{"compound": "rock-salt PbSe", "space_group": "Fm-3m", "method": "r2SCAN+rVV10", "remark": "without LO-TO splitting", "highest-frequency Γ mode without LO–TO splitting [cm⁻¹]": 44, "experiment": "zone-centre TO phonon 44 cm⁻¹ (300 K)"}
{"compound": "ordered AlAs0.25Sb0.75", "space_group": "Pmm2, #25", "method": "optB88-vdW", "remark": "without LO-TO splitting", "highest-frequency Γ mode without LO–TO splitting [cm⁻¹]": 342}
{"compound": "Co3Mo", "space_group": "Pmmn, #59", "method": "EAM (force field)", "remark": "doubtful: it relaxed to a cell whose proportions differ from the given one's by over 8%; without LO-TO splitting", "highest-frequency Γ mode without LO–TO splitting [cm⁻¹]": 310}
{"compound": "double perovskite GeLa2MgO6", "system": "P = 15 GPa", "method": "DFT-PBEsol", "remark": "without LO-TO splitting", "highest-frequency Γ mode without LO–TO splitting [cm⁻¹]": 797}
{"compound": "HfSe2Te2Ti", "space_group": "P3m1, #156", "method": "HSE06+D3(BJ)", "remark": "without LO-TO splitting", "highest-frequency Γ mode without LO–TO splitting [cm⁻¹]": 313}
{"compound": "InAl2Se3", "space_group": "C2/m", "system": "on the lattice of InAl2Te3", "method": "PET-OMat-S+D3(BJ) (machine-learned potential)", "remark": "without LO-TO splitting", "highest-frequency Γ mode without LO–TO splitting [cm⁻¹]": 371}
{"compound": "F6InNaSn", "space_group": "P312, #149", "system": "under biaxial strain of -0.5% in the (0001) plane", "method": "DFT-r2SCAN", "remark": "without LO-TO splitting", "highest-frequency Γ mode without LO–TO splitting [cm⁻¹]": 545}
{"compound": "C2Hf4SSi", "space_group": "P-6m2, #187", "method": "DFT-PBEsol", "remark": "without LO-TO splitting", "highest-frequency Γ mode without LO–TO splitting [cm⁻¹]": 604}
{"compound": "Ge3S5Se", "space_group": "Cm", "method": "HSE06+D3(BJ)", "remark": "without LO-TO splitting", "highest-frequency Γ mode without LO–TO splitting [cm⁻¹]": 405}
{"compound": "GePtS2Se2", "space_group": "Imm2, #44", "method": "DFT-PBEsol", "remark": "without LO-TO splitting", "highest-frequency Γ mode without LO–TO splitting [cm⁻¹]": 335}
{"compound": "Nb2Pd3", "space_group": "Immm, #71", "system": "ε_[010] = +3%, uniaxial", "method": "DFT-PBEsol", "remark": "without LO-TO splitting", "highest-frequency Γ mode without LO–TO splitting [cm⁻¹]": 204}
{"compound": "Mg3Pb4S7", "space_group": "R-3m, #166", "system": "+2.25% strain along [0001], no Poisson relaxation", "method": "DFT-PBEsol", "remark": "without LO-TO splitting", "highest-frequency Γ mode without LO–TO splitting [cm⁻¹]": 319}
{"compound": "Li2GeSSe2", "space_group": "Imm2", "method": "DFT-PBEsol", "remark": "without LO-TO splitting", "highest-frequency Γ mode without LO–TO splitting [cm⁻¹]": 374}
{"compound": "Al2GaInN4", "space_group": "C2/m, #12", "system": "P = 12 GPa", "method": "PBE0", "remark": "without LO-TO splitting", "highest-frequency Γ mode without LO–TO splitting [cm⁻¹]": 760}
{"compound": "Sc6CuAuIn4", "space_group": "I4/mmm", "system": "+1.5% biaxial strain in the (001) plane", "method": "DFT-PBEsol", "remark": "without LO-TO splitting", "highest-frequency Γ mode without LO–TO splitting [cm⁻¹]": 244}
{"compound": "Br6CaIn2Pb", "space_group": "R3, #146", "system": "ε_[0001] = +1.5%, uniaxial", "method": "DFT-PBEsol", "remark": "without LO-TO splitting", "highest-frequency Γ mode without LO–TO splitting [cm⁻¹]": 178}
{"compound": "ordered NbW0.5Mo0.5", "space_group": "Pmmm, #47", "method": "DFT-PBEsol", "remark": "without LO-TO splitting", "highest-frequency Γ mode without LO–TO splitting [cm⁻¹]": 279}
{"compound": "ZrS3 (zirconium trisulphide)", "space_group": "P21/m, #11", "system": "ε_[100] = -2%, uniaxial", "method": "HSE06+D3", "remark": "without LO-TO splitting", "highest-frequency Γ mode without LO–TO splitting [cm⁻¹]": 558, "experiment": "unstrained ZrS3 (P21/m): highest zone-centre phonon 527 cm⁻¹ (298 K, Ag mode, Raman)"}
{"compound": "BrCl2OV", "space_group": "C2/m, #12", "method": "PET-OMAD-S+D3(BJ) (machine-learned potential)", "remark": "without LO-TO splitting", "highest-frequency Γ mode without LO–TO splitting [cm⁻¹]": 417}
{"compound": "GeNiPtSi", "space_group": "Pmm2, #25", "system": "P = 7.5 GPa", "method": "DFT-HSE06", "remark": "without LO-TO splitting", "highest-frequency Γ mode without LO–TO splitting [cm⁻¹]": 422}
{"compound": "Ag2PdY3", "space_group": "P-3m1, #164", "system": "constrained to the Y3PdZn2 lattice", "method": "DFT-r2SCAN", "remark": "without LO-TO splitting", "highest-frequency Γ mode without LO–TO splitting [cm⁻¹]": 162}
{"compound": "Ni5Ti", "space_group": "Cmmm, #65", "method": "DFT-HSE06", "remark": "without LO-TO splitting", "highest-frequency Γ mode without LO–TO splitting [cm⁻¹]": 277}
{"compound": "ordered Sn0.5Ge1.5C", "space_group": "Cm, #8", "system": "P = 4 GPa", "method": "SevenNet-0 (machine-learned potential)", "remark": "doubtful: it relaxed to a cell whose proportions differ from the given one's by over 8%; without LO-TO splitting", "highest-frequency Γ mode without LO–TO splitting [cm⁻¹]": 1056}
{"compound": "Nb4AsP3", "space_group": "Pmm2", "system": "-4.5% biaxial strain in the (001) plane, other dimensions held", "method": "DFT-PBEsol", "remark": "without LO-TO splitting", "highest-frequency Γ mode without LO–TO splitting [cm⁻¹]": 445}